{"formula": "MgCd2ZnSe4", "sg": "I-4", "case": "+2.4% biaxial strain in the (001) plane", "xc": "WC", "effective mass of electrons [m_e]": 0.10}
{"formula": "trigonal GeSn3O8", "sg": "P312, trigonal", "xc": "DFT (PBEsol)", "effective mass of electrons [m_e]": 0.45}